DFT results

the Σ13 (431)[-111] symmetric tilt grain boundary in CsCl-type RuAl was studied in PBEsol + Landauer transport (remark: the same calculation in r2SCAN missed its lab check on pure metals' clean boundaries; its magnetic state is unsure), where its RA equals 1.06 fΩ m², its ⟨R⟩, average electron reflection probability equals 59.2 % and its specific Landauer conductance (per unit area) equals 0.5586 ×10¹⁵ S/m². Within LAK + Landauer transport, the Σ39 (111) twist grain boundary in fcc Al (remark: the same calculation in r2SCAN missed its lab check) is found to have a RA of 0.309 fΩ m², a ⟨R⟩, average electron reflection probability of 29.7 % and a specific Landauer conductance (per unit area) of 0.9624 ×10¹⁵ S/m². the metal-to-metal interface of fcc Ir(111) with an interfacial B dose of 6.9 × 10¹⁴ at/cm² (layers listed bottom-up, with close-packed rows aligned and the two leads in twin orientation) was studied in r²SCAN + Landauer transport (remark: this method missed its lab check on sharp joins of pure metals; an idealized interface), where its RA equals 0.766 fΩ m², its ⟨R⟩, average electron reflection probability equals 59.2 % and its specific Landauer conductance (per unit area) equals 0.7729 ×10¹⁵ S/m². the Os(0001) (A3)/Rh(111) (A1) heterojunction (layers bottom-up, max. strain 0.9%, close-packed directions parallel) was studied in PBEsol + SOC + Landauer transport (remark: the same calculation in r2SCAN missed its lab check; an idealized interface), where its RA equals 0.465 fΩ m², its mean electron reflection probability for incidence from the lower Os equals 32.6 %, its R̄ (incident from top Rh) equals 55.6 % and its specific Landauer conductance (per unit area) equals 0.9468 ×10¹⁵ S/m². Within r²SCAN + Landauer transport, the Cu/ZrN/Cu trilayer of fcc Cu(111) and rock-salt ZrN(001), the ZrN being 4 atomic planes thick (bottom to top, 15:8:15 surface-cell matching, strain up to 1.7%, close-packed rows parallel, leads aligned) (remark: this method missed its lab check on sharp joins of pure metals; an idealized interface) is found to have a RA of 3.29 fΩ m², a ⟨R⟩, average electron reflection probability of 78.6 % and a specific Landauer conductance (per unit area) of 0.2389 ×10¹⁵ S/m². the fcc Ir(111) / one sheet of 2H-TaS2 / fcc Ir(111) junction (listed from the bottom up, matched at 13:9:13 surface cells, strained by up to 1%, each crystal's close-packed rows turned from the last one's by 14° then 14°, the two leads twinned, taking the sheet's zigzag rows) was studied in LAK + Landauer transport (remark: the same calculation in r2SCAN missed its lab check on sharp joins of pure metals; an idealized interface), where its RA equals 3.82 fΩ m², its ⟨R⟩, average electron reflection probability equals 87.5 % and its specific Landauer conductance (per unit area) equals 0.2289 ×10¹⁵ S/m². Within LAK + Landauer transport, the asymmetric 61.9° grain boundary (1 -5 5)/(-7 -1 1) (Σ17) in CsCl-type NiAl (remark: the same calculation in r2SCAN missed its lab check on pure metals' clean boundaries) is found to have a RA of 0.792 fΩ m², a mean electron reflectance with the (1 -5 5) grain as the incident side of 45.9 %, a mean electron reflectance with the (-7 -1 1) grain as the incident side of 42.9 % and a specific Landauer conductance (per unit area) of 0.5608 ×10¹⁵ S/m². Within PBEsol + Landauer transport, the Σ3 (111)[1-10] symmetric tilt grain boundary in CsCl-type IrAl (remark: the same calculation in r2SCAN missed its lab check on pure metals' clean boundaries; may not be converged) is found to have a RA of 8.81 fΩ m², a ⟨R⟩, average electron reflection probability of 74.2 % and a specific Landauer conductance (per unit area) of 0.08429 ×10¹⁵ S/m². Within PBEsol + Landauer transport, the Mo/Ta(7 ML)/Mo heterostructure with all layers bcc (110) (layers bottom-up, max. strain 3.1%, close-packed directions parallel) (remark: the same calculation in r2SCAN missed its lab check on sharp joins of pure metals; an idealized interface) is found to have a RA of 0.740 fΩ m², a ⟨R⟩, average electron reflection probability of 46.4 % and a specific Landauer conductance (per unit area) of 0.6266 ×10¹⁵ S/m². the bcc W(110) / Mo-terminated A15 Mo3Al(001) junction (listed bottom to top, 14:4 surface-cell match, strain ≤ 2.6%, close-packed rows parallel) was studied in LAK + Landauer transport (remark: the same calculation in r2SCAN missed its lab check on sharp joins of pure metals; an idealized interface; may not be converged), where its RA equals 2.56 fΩ m², its mean electron reflection probability for incidence from the lower W equals 65.6 %, its mean electron reflection probability for incidence from the upper Mo3Al equals 58.5 % and its specific Landauer conductance (per unit area) equals 0.2426 ×10¹⁵ S/m². Within PBEsol + Landauer transport, the bcc Mo(110) / D513 Pd2Al3(11-20) junction (stacking from bottom to top, 11:2 coincidence cell, strain ≤ 0.6%, close-packed rows rotated by 8° from one crystal to the next) (remark: the same calculation in r2SCAN missed its lab check on sharp joins of pure metals; an idealized interface) is found to have a RA of 2.34 fΩ m², a mean electron reflection probability for incidence from the lower Mo of 77.2 %, a mean electron reflection probability for incidence from the upper Pd2Al3 of 50.4 % and a specific Landauer conductance (per unit area) of 0.2731 ×10¹⁵ S/m². the (41-51) boundary between twin-related grains of WC-type MoP was studied in PBEsol + Landauer transport (remark: the same calculation in r2SCAN missed its lab check on pure metals' clean boundaries), where its RA equals 3.26 fΩ m², its ⟨R⟩, average electron reflection probability equals 67.1 % and its specific Landauer conductance (per unit area) equals 0.2061 ×10¹⁵ S/m². the (10-13) boundary between twin-related grains of WC-type TaN was studied in r²SCAN + Landauer transport (remark: this method missed its lab check on pure metals' clean boundaries; sensitive to the cell, as the crystal has few channels), where its RA equals 90.7 fΩ m², its ⟨R⟩, average electron reflection probability equals 69.4 % and its specific Landauer conductance (per unit area) equals 0.007655 ×10¹⁵ S/m². the Σ19 (32-50)[0001] symmetric tilt grain boundary in hcp Ru was studied in LAK + Landauer transport (remark: the same calculation in r2SCAN missed its lab check; a lower structure may exist), where its RA equals 0.410 fΩ m², its ⟨R⟩, average electron reflection probability equals 37.6 % and its specific Landauer conductance (per unit area) equals 0.9181 ×10¹⁵ S/m². the W/F/W sandwich with bcc (110) leads and an F coverage of 7 atoms/nm² (bottom-to-top order, close-packed directions parallel) was studied in PBEsol + Landauer transport (remark: the same calculation in r2SCAN missed its lab check on sharp joins of pure metals; an idealized interface), where its RA equals 1.08 fΩ m², its ⟨R⟩, average electron reflection probability equals 49.1 % and its specific Landauer conductance (per unit area) equals 0.4530 ×10¹⁵ S/m². Within PBEsol + Landauer transport, the Si-rich antiphase boundary on (0 0 1) with displacement vector 1/3[0 0 -1] in C11b MoSi2 (remark: the same calculation in r2SCAN missed its lab check on pure metals' clean boundaries; sensitive to the cell, as the crystal has few channels) is found to have a RA of 2.49 fΩ m², a ⟨R⟩, average electron reflection probability of 25.8 % and a specific Landauer conductance (per unit area) of 0.1034 ×10¹⁵ S/m². the fcc Cu(111) / Ca-terminated CrB-type CaSi(010) junction (listed bottom to top, 6:2 surface-cell match, strain ≤ 1.9%, close-packed rows parallel) was studied in PBEsol + Landauer transport (remark: the same calculation in r2SCAN missed its lab check on sharp joins of pure metals; an idealized interface; a lower structure may exist), where its RA equals 5.21 fΩ m², its mean electron reflection probability for incidence from the lower Cu equals 88.8 %, its mean electron reflection probability for incidence from the upper CaSi equals 41.2 % and its specific Landauer conductance (per unit area) equals 0.1247 ×10¹⁵ S/m². Within PBEsol + SOC + Landauer transport, the MnP-type PtSi(010) / 7.5 O atoms per nm² / MnP-type PtSi(010) junction (listed from the bottom up, close-packed rows parallel) (remark: the same calculation in r2SCAN missed its lab check on sharp joins of pure metals; an idealized interface; a lower structure may exist) is found to have a RA of 4.19 fΩ m², a ⟨R⟩, average electron reflection probability of 62.8 % and a specific Landauer conductance (per unit area) of 0.1500 ×10¹⁵ S/m². an asymmetric 83° GB with boundary planes (1 0 -1) and (-3 3 -2) in WSi2 with the C11b structure was studied in PBEsol + SOC + Landauer transport (remark: the same calculation in r2SCAN missed its lab check on pure metals' clean boundaries; sensitive to the cell, as the crystal has few channels), where its RA equals 29.8 fΩ m², its mean electron reflectance with the (1 0 -1) grain as the incident side equals 81.9 %, its mean electron reflectance with the (-3 3 -2) grain as the incident side equals 80.5 % and its specific Landauer conductance (per unit area) equals 0.02729 ×10¹⁵ S/m². Within PBEsol + Landauer transport, the Σ43 (335)[1-10] symmetric tilt grain boundary in fcc Cu (remark: the same calculation in r2SCAN missed its lab check) is found to have a RA of 0.139 fΩ m², a ⟨R⟩, average electron reflection probability of 13.5 % and a specific Landauer conductance (per unit area) of 0.9697 ×10¹⁵ S/m². Within PBEsol + SOC + Landauer transport, the C11b WSi2(110) / 4 atomic planes of hcp Ru(0001) / C11b WSi2(110) junction (layers bottom-up, 1:3:1 surface cells, max. strain 2.5%, close-packed directions parallel) (remark: the same calculation in r2SCAN missed its lab check on sharp joins of pure metals; an idealized interface; sensitive to the cell, as the crystal has few channels; a lower structure may exist) is found to have a RA of 13.6 fΩ m², a ⟨R⟩, average electron reflection probability of 64.6 % and a specific Landauer conductance (per unit area) of 0.04751 ×10¹⁵ S/m². the D023 Al3Zr(114) / 4 atomic planes of hcp Ru(0001) / D023 Al3Zr(114) junction (bottom to top, 2:18:2 surface-cell matching, strain up to 3%, close-packed rows parallel, leads aligned) was studied in LAK + Landauer transport (remark: the same calculation in r2SCAN missed its lab check on sharp joins of pure metals; an idealized interface; a lower structure may exist), where its RA equals 3.10 fΩ m², its ⟨R⟩, average electron reflection probability equals 55.0 % and its specific Landauer conductance (per unit area) equals 0.1776 ×10¹⁵ S/m². Within LAK + Landauer transport, the asymmetric 52.2° grain boundary (3 -4 0)/(2 -11 10) (Σ75) in bcc Nb (remark: the same calculation in r2SCAN missed its lab check; may depend on the cell's size) is found to have a RA of 0.687 fΩ m², a ⟨R⟩, average electron reflection probability of 55.9 % and a specific Landauer conductance (per unit area) of 0.8141 ×10¹⁵ S/m². the bcc W(110) / 1 atomic plane of hcp Ti(0001) / bcc W(110) junction (listed from the bottom up, matched at 15:14:15 surface cells, strained by up to 1.3%, close-packed rows parallel) was studied in LDA + Landauer transport (remark: the same calculation in r2SCAN missed its lab check on sharp joins of pure metals; an idealized interface; a layer is distorted or partly rebuilt; its magnetic state is unsure), where its RA equals 0.982 fΩ m², its ⟨R⟩, average electron reflection probability equals 47.8 % and its specific Landauer conductance (per unit area) equals 0.4865 ×10¹⁵ S/m².